Relaxed structures from a DFT study of a Si vacancy near the interface of SiO2 on 4H-SiC(1-100)

They can include metastable forms and reference structures, such as a clean host or a free molecule. Learned potentials proposed many of the starting structures, and made any amorphous part.

A periodic cell (C80H4O69Si111, charge -2), relaxed in r2SCAN:
264
Lattice="12.3112 0 0 0 10.0772 0 -0.1149 0.7693 25.09" pbc="T T T"
Si 4.445 5.55 0.138
C 4.605 7.389 0.145
H 3.002 0.009 0.225
Si 7.54 5.116 0.168
C 7.737 7.043 0.2
C 1.469 7.194 0.203
Si 1.519 5.262 0.317
Si 10.732 5.118 0.352
C 10.731 7.01 0.371
Si 5.024 2.905 0.49
C 5.904 4.616 0.915
Si 6.164 7.819 1.046
C 9.108 4.531 1.116
C 3.077 4.927 1.137
Si 3.029 7.774 1.143
Si 0.043 2.653 1.163
Si 9.143 2.688 1.233
C 12.298 4.535 1.169
Si 9.2 7.737 1.188
Si 12.276 7.749 1.167
C 3.016 9.646 1.232
C 9.188 9.626 1.184
C 12.223 9.619 1.197
C 6.18 9.681 1.165
Si 4.59 0.208 2.035
Si 1.482 0.206 2.078
Si 7.666 0.196 2.11
Si 10.718 0.185 2.094
C 4.617 2.045 2.058
C 10.746 2.076 2.073
C 1.401 2.015 2.157
C 7.764 2.008 2.183
Si 6.05 5.172 2.789
C 6.133 7.098 2.833
Si 9.155 5.193 2.901
Si 12.282 5.189 2.936
Si 3.042 5.25 2.884
C 9.197 7.093 2.947
C 12.281 7.095 2.942
C 3.039 7.165 2.955
Si 1.516 2.703 3.817
Si 4.57 2.712 3.762
Si 7.638 2.693 3.835
Si 10.736 2.69 3.836
C 1.509 4.595 3.834
C 4.567 4.596 3.794
C 7.609 4.583 3.775
C 10.713 4.582 3.811
Si 1.508 7.746 3.835
Si 4.591 7.749 3.778
Si 7.644 7.714 3.8
Si 10.741 7.725 3.824
C 4.594 9.632 3.822
C 1.485 9.618 3.858
C 7.656 9.594 3.865
C 10.727 9.615 3.862
Si 3.041 0.18 4.696
Si 6.117 0.184 4.707
Si 9.19 0.177 4.732
Si 12.271 0.189 4.727
C 3.048 2.074 4.716
C 6.104 2.075 4.72
C 9.202 2.074 4.757
C 12.265 2.082 4.753
Si 1.5 5.217 5.599
Si 4.58 5.216 5.559
Si 7.636 5.211 5.56
Si 10.725 5.214 5.583
C 1.499 7.109 5.626
C 4.592 7.114 5.581
C 7.656 7.102 5.593
C 10.737 7.108 5.612
Si 3.039 2.697 6.469
Si 6.115 2.695 6.465
Si 9.205 2.698 6.505
Si 12.261 2.701 6.498
C 3.045 4.589 6.498
C 6.107 4.583 6.47
C 9.189 4.588 6.482
C 12.257 4.591 6.504
Si 3.051 7.734 6.477
Si 6.125 7.736 6.469
Si 9.196 7.734 6.483
Si 12.27 7.736 6.501
C 3.039 9.623 6.493
C 6.124 9.623 6.495
C 9.203 9.622 6.517
C 12.267 9.623 6.515
C 4.58 2.071 7.349
C 1.489 2.074 7.375
C 7.656 2.073 7.376
C 10.74 2.083 7.433
Si 1.497 10.257 7.375
Si 4.581 10.253 7.356
Si 7.662 10.257 7.375
Si 10.74 10.261 7.402
Si 6.114 5.218 8.228
Si 3.046 5.216 8.274
Si 9.196 5.222 8.255
Si 12.253 5.221 8.277
C 3.054 7.112 8.281
C 6.137 7.111 8.255
C 9.202 7.115 8.277
C 12.263 7.114 8.302
Si 1.48 2.692 9.132
Si 4.585 2.699 9.087
Si 7.656 2.701 9.129
C 7.646 4.59 9.108
Si 4.615 7.727 9.144
C 4.589 9.611 9.137
Si 10.742 2.708 9.2
C 1.481 4.583 9.158
C 4.601 4.589 9.177
C 10.717 4.601 9.22
Si 1.506 7.738 9.155
Si 7.667 7.743 9.154
Si 10.721 7.743 9.187
C 1.493 9.625 9.169
C 7.673 9.628 9.161
C 10.747 9.632 9.193
C 3.045 2.043 9.931
C 6.101 2.066 9.978
C 9.186 2.075 10.045
Si 3.053 10.223 10.012
Si 6.121 10.259 10.002
C -0.021 2.094 10.129
Si -0.031 10.266 10.09
Si 9.208 10.269 10.057
Si 7.642 5.231 10.848
Si 1.478 5.232 10.917
C 1.512 7.123 10.945
C 4.659 7.11 10.943
Si 4.641 5.216 10.98
Si 10.711 5.254 11.019
C 7.675 7.13 10.952
C 10.705 7.147 11.008
Si 3.029 2.696 11.62
Si 6.062 2.674 11.722
Si 9.202 2.684 11.807
C 3.028 4.585 11.754
C 9.116 4.559 11.785
Si 3.104 7.694 11.781
Si -0.036 7.759 11.819
Si 6.168 7.798 11.842
C 3.068 9.565 11.806
C 6.132 9.672 11.779
Si -0.021 2.751 11.936
C 6.201 4.547 11.87
C -0.051 4.646 11.935
Si 9.17 7.813 11.886
C -0.026 9.622 11.898
C 9.215 9.691 11.857
C 4.51 2.088 12.606
C 7.596 2.116 12.649
C 1.606 2.048 12.665
C 10.729 2.087 12.733
Si 1.563 10.22 12.693
Si 4.584 10.273 12.662
Si 7.642 10.328 12.685
Si 10.757 10.291 12.802
O 8.693 4.944 13.161
O 3.274 6.926 13.244
O 12.234 7.101 13.328
Si 7.149 4.449 13.527
Si 2.985 5.333 13.454
O 6.379 7.497 13.479
O 8.972 7.562 13.527
Si 0.079 5.5 13.614
H 10.661 2.476 13.758
O 7.301 2.838 13.905
O 2.119 2.515 13.971
Si 3.762 2.775 14.133
H 4.616 9.822 14.07
O 1.56 5.244 14.204
O 1.719 9.72 14.23
O 7.605 9.723 14.206
O 4.001 4.405 14.334
Si 7.654 8.093 14.349
O 10.829 9.839 14.384
O 11.386 5.072 14.806
O 6.652 5.131 14.873
O 4.205 2.092 15.505
Si 1.769 9.011 15.674
O 2.805 7.756 15.754
O 7.657 7.823 15.947
Si 11.197 9.427 15.911
O 0.246 8.535 15.986
Si 11.342 4.695 16.377
Si 6.123 5.179 16.394
O 11.014 3.113 16.497
O 5.092 6.432 16.467
O 9.968 8.68 16.613
O 2.293 10.118 16.75
O 11.518 0.633 16.825
Si 4.003 7.549 16.844
Si 4.204 2.864 16.928
O 5.5 3.801 16.971
O 2.972 3.898 17.099
O 0.458 4.949 17.14
O 10.135 5.496 17.072
O 4.636 9.053 17.097
O 7.436 5.285 17.282
Si 8.516 8.367 17.252
Si 11.723 2.051 17.496
O 0.97 2.442 17.68
Si 3.595 10.173 17.728
Si 1.547 3.951 17.846
O 4.176 1.598 17.946
Si 8.821 5.554 18.019
O 7.802 9.665 17.963
O 3.271 7.127 18.228
O 8.687 7.16 18.357
O 11.111 2.176 18.974
O 8.951 4.372 19.132
O 3.185 9.618 19.192
O 1.816 4.343 19.38
Si 8.053 10.227 19.508
Si 3.347 8.04 19.574
O 9.627 9.817 19.618
O 7.94 1.814 19.774
O 4.837 7.821 20.138
Si 8.604 3.275 20.318
O 11.712 8.187 20.347
O 2.092 7.623 20.463
O 7.037 9.348 20.461
Si 11.341 2.198 20.585
Si 10.692 9.398 20.767
Si 1.271 4.38 20.915
O 11.556 0.667 21.072
O 9.952 2.841 21.11
O 0.274 3.102 21.07
O 0.404 5.756 21.051
Si 0.622 7.364 21.083
Si 6.113 8.12 21.092
O 6.918 6.716 21.242
O 7.789 4.217 21.383
O 2.554 4.271 21.917
O 9.677 8.991 21.942
Si 7.802 5.675 22.144
O 9.245 6.447 22.298
O 5.484 8.462 22.519
O 0.635 7.916 22.576
Si 9.372 7.894 23.069
O 2.924 9.051 23.085
Si 2.945 4.695 23.466
O 4.013 5.938 23.611
Si 4.458 9.055 23.615
O 7.316 5.449 23.669
Si 1.408 8.831 23.656
O 0.747 10.334 23.661
O 4.96 10.61 23.717
O 7.645 0.904 23.867
O 10.489 0.872 23.897
O 7.987 8.213 23.887
O 1.489 5.255 23.952
H 10.668 5.475 24.028
O 10.648 8.112 24.039
O 3.678 3.571 24.392
Si 11.979 1.043 24.585
Si 6.178 1.175 24.578
Si 9.065 1.201 24.623
O 6.002 2.768 24.726
O -0.066 2.653 24.768
O 9.085 2.821 24.818

A periodic cell (C80H4O69Si111, charge -4), relaxed in r2SCAN:
264
Lattice="12.3112 0 0 0 10.0772 0 -0.1149 0.7693 25.09" pbc="T T T"
Si 4.444 5.54 0.147
C 4.606 7.382 0.145
Si 7.538 5.1 0.194
C 7.731 7.032 0.206
C 1.456 7.203 0.199
H 3.005 10.079 0.236
Si 1.505 5.268 0.321
Si 10.727 5.113 0.37
C 10.727 7.008 0.376
Si 5.018 2.854 0.555
C 5.896 4.61 0.922
Si 6.162 7.831 1.048
C 9.108 4.526 1.126
C 3.058 4.954 1.13
Si 3.024 7.777 1.148
Si 0.049 2.635 1.205
C 12.294 4.538 1.174
Si 9.197 7.747 1.185
Si 12.27 7.765 1.165
C 3.016 9.632 1.241
C 9.191 9.626 1.179
C 12.221 9.625 1.194
C 6.184 9.676 1.165
Si 9.152 2.665 1.271
Si 4.588 0.257 2.025
Si 7.672 0.24 2.103
Si 10.718 0.211 2.084
Si 1.488 0.252 2.067
C 4.615 2.032 2.066
C 10.753 2.099 2.055
C 1.394 2.023 2.153
C 7.801 2.007 2.186
Si 6.045 5.161 2.788
C 6.13 7.096 2.834
Si 3.036 5.24 2.878
Si 9.15 5.192 2.9
Si 12.282 5.192 2.933
C 9.194 7.097 2.946
C 12.279 7.103 2.943
C 3.036 7.16 2.961
Si 4.569 2.68 3.705
Si 1.513 2.685 3.778
Si 7.642 2.674 3.798
Si 10.737 2.686 3.824
C 1.503 4.594 3.835
C 4.562 4.586 3.789
C 7.608 4.582 3.779
C 10.711 4.587 3.814
Si 7.639 7.723 3.79
Si 10.739 7.738 3.814
Si 1.508 7.758 3.826
Si 4.588 7.759 3.768
C 4.593 9.632 3.825
C 1.486 9.622 3.857
C 7.652 9.594 3.863
C 10.725 9.626 3.859
Si 3.041 0.191 4.679
Si 6.114 0.196 4.689
Si 9.184 0.193 4.715
Si 12.275 0.205 4.71
C 3.043 2.075 4.719
C 6.108 2.076 4.724
C 9.205 2.083 4.773
C 12.261 2.091 4.765
Si 4.577 5.209 5.541
Si 7.634 5.208 5.548
Si 1.497 5.214 5.586
Si 10.723 5.216 5.575
C 1.496 7.109 5.629
C 4.59 7.11 5.583
C 7.655 7.102 5.595
C 10.734 7.112 5.613
Si 3.037 2.694 6.449
Si 6.116 2.692 6.446
Si 9.207 2.699 6.5
Si 12.257 2.702 6.491
C 3.043 4.588 6.498
C 6.106 4.583 6.47
C 9.188 4.592 6.487
C 12.254 4.595 6.509
Si 3.05 7.737 6.465
Si 6.122 7.739 6.457
Si 9.193 7.739 6.471
Si 12.269 7.741 6.49
C 3.038 9.623 6.496
C 6.123 9.624 6.497
C 9.202 9.626 6.516
C 12.265 9.627 6.515
C 4.579 2.072 7.35
Si 4.58 10.255 7.344
C 1.487 2.076 7.38
C 7.656 2.075 7.383
C 10.74 2.086 7.447
Si 1.496 10.26 7.362
Si 7.661 10.26 7.363
Si 10.738 10.266 7.391
Si 6.112 5.218 8.216
Si 9.195 5.224 8.247
Si 3.045 5.216 8.261
Si 12.251 5.222 8.268
C 3.052 7.112 8.284
C 6.136 7.111 8.258
C 9.2 7.118 8.28
C 12.261 7.116 8.305
Si 1.478 2.692 9.123
Si 4.584 2.699 9.075
Si 7.655 2.702 9.122
C 7.645 4.592 9.11
Si 1.504 7.74 9.147
Si 4.613 7.728 9.135
Si 7.666 7.745 9.147
C 4.588 9.611 9.139
Si 10.74 2.71 9.197
C 1.479 4.585 9.16
C 4.599 4.589 9.178
C 10.715 4.604 9.226
Si 10.72 7.746 9.179
C 1.491 9.626 9.171
C 7.672 9.629 9.164
C 10.745 9.634 9.196
C 3.044 2.044 9.933
C 6.099 2.067 9.981
Si 3.051 10.224 10.004
Si 6.12 10.26 9.995
C -0.021 2.095 10.136
C 9.184 2.076 10.053
Si -0.033 10.268 10.083
Si 9.207 10.271 10.05
Si 7.641 5.232 10.842
Si 1.476 5.233 10.909
C 1.51 7.124 10.948
C 4.657 7.111 10.945
Si 4.639 5.217 10.97
Si 10.708 5.256 11.014
C 7.674 7.131 10.956
C 10.703 7.148 11.012
Si 3.027 2.697 11.614
Si 6.061 2.674 11.715
Si 9.199 2.685 11.804
C 3.026 4.585 11.755
C 9.114 4.561 11.788
Si 3.102 7.695 11.777
Si -0.038 7.759 11.816
Si 6.166 7.798 11.837
C 3.066 9.566 11.808
C 6.13 9.674 11.781
Si -0.022 2.751 11.931
C 6.199 4.548 11.871
C -0.053 4.646 11.938
Si 9.169 7.813 11.882
C -0.028 9.622 11.902
C 9.213 9.691 11.86
C 4.508 2.09 12.608
C 1.605 2.05 12.665
C 7.593 2.118 12.652
C 10.727 2.088 12.736
Si 1.561 10.222 12.686
Si 4.583 10.274 12.657
Si 7.641 10.329 12.681
Si 10.756 10.292 12.797
O 8.691 4.943 13.168
O 3.271 6.928 13.246
O 12.234 7.102 13.332
Si 2.983 5.334 13.447
Si 7.144 4.448 13.52
O 6.378 7.5 13.483
O 8.973 7.565 13.53
Si 0.08 5.5 13.608
H 10.661 2.476 13.762
O 7.298 2.839 13.911
O 2.116 2.513 13.977
Si 3.759 2.777 14.128
H 4.614 9.828 14.069
O 1.559 5.245 14.206
O 1.715 9.73 14.232
O 7.605 9.728 14.209
O 3.994 4.407 14.338
Si 7.654 8.097 14.345
O 10.828 9.845 14.389
O 11.391 5.075 14.811
O 6.647 5.129 14.872
O 4.199 2.098 15.506
O 2.805 7.762 15.749
Si 1.769 9.018 15.669
O 7.659 7.826 15.946
Si 11.197 9.429 15.91
O 0.247 8.539 15.989
Si 11.343 4.692 16.378
Si 6.12 5.181 16.389
O 11.019 3.109 16.496
O 5.091 6.436 16.464
O 9.971 8.678 16.616
O 11.518 0.632 16.831
Si 4.001 7.554 16.84
O 2.292 10.12 16.751
Si 4.196 2.868 16.927
O 5.492 3.808 16.972
O 2.965 3.9 17.11
O 10.13 5.486 17.072
O 4.636 9.058 17.09
O 0.454 4.946 17.152
O 7.431 5.286 17.279
Si 8.518 8.366 17.254
Si 11.722 2.051 17.504
O 0.97 2.44 17.686
Si 3.595 10.173 17.729
O 4.175 1.6 17.944
Si 1.543 3.951 17.866
Si 8.817 5.546 18.022
O 7.805 9.661 17.966
O 3.265 7.133 18.219
O 8.689 7.154 18.353
O 11.107 2.182 18.976
O 8.943 4.358 19.125
O 3.189 9.616 19.19
O 1.814 4.343 19.394
Si 8.055 10.216 19.521
Si 3.352 8.036 19.577
O 9.63 9.811 19.617
O 7.937 1.806 19.775
O 4.85 7.813 20.107
Si 8.595 3.271 20.329
O 11.718 8.186 20.333
O 2.093 7.617 20.453
O 7.035 9.334 20.459
Si 11.338 2.197 20.594
Si 10.694 9.389 20.775
Si 1.274 4.385 20.942
O 0.402 5.763 21.049
O 11.558 0.663 21.058
O 9.947 2.838 21.109
O 0.267 3.108 21.066
Si 0.625 7.371 21.095
Si 6.106 8.105 21.102
O 6.909 6.699 21.237
O 7.78 4.216 21.377
O 2.552 4.27 21.93
O 9.675 8.975 21.934
Si 7.797 5.672 22.163
O 9.241 6.447 22.275
O 5.451 8.444 22.503
O 0.635 7.947 22.567
Si 9.367 7.885 23.079
O 2.92 9.062 23.083
Si 2.944 4.691 23.505
O 4.013 5.936 23.61
Si 4.453 9.056 23.633
O 0.738 10.351 23.648
O 7.324 5.441 23.677
Si 1.405 8.854 23.673
O 4.984 10.597 23.698
O 7.652 0.911 23.859
O 10.487 0.876 23.883
O 1.48 5.275 23.94
O 7.974 8.19 23.873
H 10.656 5.482 24.039
O 10.645 8.105 24.035
O 3.669 3.564 24.403
Si 11.973 1.058 24.594
Si 6.184 1.175 24.593
Si 9.068 1.213 24.63
O 5.983 2.764 24.707
O -0.079 2.663 24.772
O 9.097 2.829 24.826

A periodic cell (C80H4O69Si111, net moment 2 μB), relaxed in r2SCAN:
264
Lattice="12.3112 0 0 0 10.0772 0 -0.1149 0.7693 25.09" pbc="T T T"
Si 7.545 5.122 0.147
Si 4.488 5.57 0.095
H 3.007 0.036 0.207
C 7.737 7.048 0.197
C 1.479 7.207 0.206
C 4.602 7.399 0.151
Si 10.716 5.129 0.335
Si 1.453 5.293 0.285
C 10.731 7.017 0.361
Si 5.093 2.897 0.481
C 5.9 4.61 0.913
Si -0.004 2.662 1.141
C 9.101 4.531 1.108
Si 3.03 7.82 1.133
Si 6.174 7.82 1.052
Si 9.181 2.696 1.208
C 12.283 4.54 1.16
C 3.042 5.024 1.152
Si 9.201 7.731 1.189
Si 12.268 7.752 1.17
C 9.195 9.623 1.175
C 12.227 9.623 1.19
C 3.021 9.689 1.22
C 6.185 9.689 1.161
Si 4.603 0.199 2.041
Si 1.472 0.182 2.078
Si 7.68 0.156 2.108
Si 10.719 0.176 2.092
C 4.638 2.055 2.061
C 10.746 2.077 2.062
C 1.351 2.013 2.181
C 7.814 1.988 2.204
Si 6.053 5.184 2.803
C 6.135 7.101 2.83
Si 9.154 5.195 2.901
Si 12.269 5.196 2.94
C 9.197 7.091 2.944
C 12.279 7.096 2.937
C 3.041 7.168 2.926
Si 3.033 5.262 2.955
Si 4.572 2.717 3.794
Si 10.735 2.693 3.833
C 1.501 4.6 3.84
C 4.566 4.598 3.798
C 7.604 4.585 3.77
C 10.71 4.581 3.806
Si 1.498 7.742 3.838
Si 4.6 7.747 3.784
Si 7.65 7.708 3.81
Si 10.737 7.723 3.832
C 1.487 9.617 3.849
C 4.594 9.63 3.815
Si 1.513 2.716 3.859
Si 7.635 2.707 3.865
C 7.66 9.591 3.861
C 10.728 9.616 3.855
Si 3.042 0.175 4.706
Si 6.12 0.176 4.716
Si 9.193 0.169 4.74
Si 12.269 0.179 4.736
C 3.049 2.074 4.709
C 6.102 2.073 4.713
C 9.199 2.07 4.739
C 12.265 2.078 4.739
Si 1.494 5.223 5.622
Si 4.579 5.221 5.582
Si 7.635 5.216 5.572
Si 10.722 5.216 5.591
C 1.5 7.112 5.618
C 4.59 7.116 5.573
C 7.655 7.103 5.59
C 10.736 7.108 5.608
Si 3.04 2.698 6.483
Si 6.113 2.696 6.477
Si 9.201 2.699 6.508
Si 12.262 2.702 6.504
C 3.043 4.59 6.497
C 6.106 4.583 6.467
C 9.186 4.587 6.475
C 12.255 4.591 6.501
Si 3.05 7.736 6.487
Si 6.125 7.737 6.477
Si 9.196 7.733 6.492
Si 12.268 7.736 6.509
C 3.039 9.625 6.487
C 6.123 9.624 6.49
C 9.203 9.622 6.512
C 12.268 9.623 6.51
C 4.579 2.07 7.345
C 1.489 2.074 7.368
C 7.655 2.073 7.368
C 10.738 2.081 7.416
Si 1.497 10.256 7.383
Si 4.581 10.252 7.365
Si 7.663 10.255 7.382
Si 10.739 10.258 7.408
Si 6.113 5.219 8.238
C 6.136 7.111 8.25
Si 3.045 5.218 8.287
Si 9.196 5.222 8.263
Si 12.251 5.221 8.287
C 3.054 7.112 8.276
C 9.201 7.115 8.272
C 12.263 7.113 8.296
Si 1.48 2.693 9.139
Si 4.585 2.699 9.095
Si 7.655 2.702 9.135
C 7.646 4.589 9.103
C 4.589 9.611 9.133
Si 10.742 2.709 9.202
C 1.48 4.584 9.156
C 4.599 4.589 9.174
C 10.716 4.6 9.215
Si 1.505 7.738 9.161
Si 4.614 7.727 9.15
Si 7.667 7.743 9.159
Si 10.721 7.743 9.193
C 1.493 9.625 9.165
C 7.672 9.628 9.156
C 10.747 9.632 9.188
C 3.044 2.043 9.928
C 6.101 2.066 9.973
C 9.187 2.075 10.037
Si 3.053 10.223 10.018
Si 6.121 10.258 10.007
C -0.022 2.094 10.122
Si -0.031 10.266 10.096
Si 9.208 10.268 10.061
Si 1.477 5.232 10.925
Si 7.64 5.231 10.852
C 1.512 7.123 10.941
C 4.658 7.11 10.938
C 7.675 7.129 10.947
Si 4.642 5.216 10.989
Si 10.711 5.254 11.025
C 10.705 7.147 11.003
Si 3.029 2.696 11.625
Si 6.061 2.673 11.726
Si 9.203 2.682 11.808
C 3.028 4.585 11.753
C 9.115 4.558 11.781
Si 3.104 7.695 11.784
Si -0.037 7.76 11.821
Si 6.168 7.798 11.843
C 3.068 9.565 11.802
C 6.132 9.672 11.775
Si -0.021 2.751 11.94
C 6.201 4.547 11.866
C -0.051 4.646 11.935
Si 9.169 7.813 11.887
C -0.025 9.623 11.894
C 9.215 9.69 11.853
C 4.509 2.086 12.603
C 7.597 2.115 12.645
C 1.606 2.046 12.664
C 10.728 2.086 12.729
Si 1.563 10.218 12.698
Si 4.585 10.273 12.665
Si 7.642 10.326 12.687
Si 10.758 10.29 12.806
O 8.694 4.944 13.153
O 3.277 6.926 13.241
O 12.232 7.1 13.324
Si 7.151 4.449 13.531
Si 2.988 5.333 13.459
O 6.379 7.493 13.474
O 8.97 7.559 13.521
Si 0.078 5.501 13.623
H 10.659 2.477 13.754
O 7.302 2.837 13.898
O 2.119 2.517 13.966
Si 3.763 2.773 14.138
H 4.617 9.815 14.069
O 1.561 5.244 14.202
O 1.725 9.708 14.227
O 7.604 9.718 14.203
O 4.005 4.402 14.331
Si 7.652 8.088 14.35
O 10.831 9.834 14.382
O 11.387 5.072 14.811
O 6.653 5.133 14.871
O 4.208 2.084 15.503
Si 1.772 9.001 15.676
O 2.807 7.744 15.758
O 7.654 7.816 15.945
Si 11.199 9.42 15.911
O 0.246 8.527 15.982
Si 11.352 4.694 16.384
Si 6.13 5.171 16.397
O 11.023 3.112 16.501
O 5.096 6.42 16.475
O 9.966 8.677 16.61
O 2.296 10.111 16.747
O 11.521 0.627 16.824
Si 4.005 7.536 16.846
Si 4.216 2.853 16.929
O 5.514 3.788 16.968
O 2.986 3.89 17.102
O 0.471 4.944 17.145
O 10.151 5.497 17.087
O 4.638 9.04 17.105
Si 8.515 8.363 17.247
O 7.449 5.274 17.276
Si 11.731 2.045 17.491
O 0.978 2.433 17.686
Si 3.598 10.166 17.725
Si 1.559 3.941 17.84
O 4.185 1.587 17.947
Si 8.828 5.555 18.017
O 7.799 9.661 17.959
O 3.275 7.114 18.236
O 8.683 7.16 18.359
O 11.118 2.166 18.974
O 8.954 4.38 19.145
O 3.182 9.614 19.193
O 1.83 4.329 19.384
Si 8.053 10.229 19.494
Si 3.343 8.039 19.568
O 9.626 9.812 19.616
O 7.945 1.812 19.776
O 4.822 7.82 20.169
Si 8.614 3.27 20.31
O 11.704 8.169 20.368
O 2.092 7.623 20.474
O 7.038 9.352 20.463
Si 11.344 2.187 20.579
Si 10.688 9.395 20.758
Si 1.273 4.355 20.902
O 11.556 0.656 21.082
O 9.958 2.835 21.114
O 0.282 3.082 21.086
O 0.422 5.737 21.075
Si 0.624 7.347 21.076
Si 6.12 8.123 21.077
O 6.926 6.719 21.246
O 7.798 4.205 21.396
O 2.56 4.24 21.934
O 9.671 8.998 21.945
Si 7.804 5.667 22.129
O 9.245 6.439 22.325
O 5.516 8.461 22.533
O 0.641 7.881 22.589
Si 9.37 7.898 23.059
O 2.933 9.043 23.084
Si 2.946 4.701 23.448
O 4.016 5.944 23.601
Si 1.412 8.825 23.629
Si 4.468 9.054 23.59
O 7.296 5.452 23.664
O 0.764 10.329 23.664
O 4.95 10.616 23.728
O 7.653 0.888 23.856
O 10.501 0.88 23.897
O 7.992 8.223 23.899
O 1.498 5.244 23.969
H 10.668 5.474 24.017
O 10.648 8.123 24.037
O 3.658 3.656 24.509
Si 11.99 1.042 24.569
Si 6.194 1.154 24.56
Si 9.072 1.193 24.606
O 6.036 2.758 24.723
O -0.042 2.655 24.762
O 9.07 2.816 24.807
